Computed values

We ran r2SCAN+rVV10 on a free-standing (011) film of 8 cation layers cut from polar orthorhombic (Pca21) ZrO2 (polar axis c, at -1.5% biaxial strain, with 1 × (OH⁻ added on the positive face and H⁺ added on the negative face) per 37 Å² cell) (remark: not checked against measurements; rough, as the bare film leaves this phase) and found that its ΔE_rxn per pair of charges added to the faces (clean-slab reference, H2O consumed, exothermic if negative) is -0.930 eV.
When an unsupported 6-cation-layer (001) slab cleaved from ferroelectric o-Hf0.5Zr0.5O2 (Pca21) (polar axis c, Hf and Zr in alternate planes, at -3% biaxial strain, with 1 × (OH⁻ added on the positive face and H⁺ added on the negative face) per 25 Å² cell) is calculated with r2SCAN+rVV10 (remark: not checked against measurements; rough, as the bare film leaves this phase), the ΔE_rxn per pair of charges added to the faces (clean-slab reference, H2O consumed, exothermic if negative) is -0.691 eV.
When a free-standing (101) film of 8 cation layers cut from polar orthorhombic (Pca21) HfO2 (polar axis c, at -1.5% biaxial strain, with 1 × (OH⁻ added on the positive face and H⁺ added on the negative face) per 35 Å² cell) is calculated with one-shot HSE06 on r2SCAN+rVV10 orbitals and geometries (remark: not checked against measurements; rough, as the bare film leaves this phase), the ΔE_rxn per pair of charges added to the faces (clean-slab reference, H2O consumed, exothermic if negative) is -2.580 eV.